GaAlCu₂S₄ (P222₁), (2+2) SL; GGA-PBEsol; strong optical absorption onset E_onset at 10 μm⁻¹: 2.256 eV; optical reflectance for 589 nm light: 29.09 %; n at 589 nm: 3.327; extinction coefficient κ (λ = 589 nm): 0.207; n at 193 nm: 2.646; extinction coefficient κ (λ = 193 nm): 1.896
BiPdRhLaAs (P4/nmm); DFT-LDA; DOS within ~0.4 eV of EF: 0.468 states/eV per atom
AgTa (Cmme); MACE-MPA-0 (machine-learned potential); heat of formation: 0.1 eV atom⁻¹
AuNi₃ (C2/m); r²SCAN; net spin moment: 0.5 μB per atom [experiment: Ni0.75Au0.25 (alloy, Fm-3m): saturation moment per atom = 0.32 μB (quenched solid solution, from saturation magnetisation extrapolated to 0 K)]
IrFe₃Ti₄ (P4/mmm); PET-OMat-S (machine-learned potential); bulk modulus K: 185 GPa
Al₂Ni₂Ti (R3m); EAM (force field); G_Hill: 35.09 GPa; Hill-averaged Young's modulus: 92.97 GPa; c11: 151.5 GPa; c12: 67.31 GPa; c13: 53.17 GPa; c33: 146.9 GPa
Pd₂Ag₄SrBa (C2/m), (2+2) SL; PET-OMAD-S (machine-learned potential); atomic volume: 22 Å^3/atom
Mo2Fe3Co2Ni3 (Pm), 1 + 1 superlattice; MACE-MPA-0 (machine-learned potential); heat of formation: 0.0 eV atom⁻¹